Task: estimate the LDA result for Ta2NbGe6 (C222).
Answer: density of states within about 0.2 eV of the Fermi level 0.397 states/eV per atom